First-principles data

With r²SCAN, we obtain for Fe3 Nb4 Si5 [Amm2] a volume of 13 Å³/atom.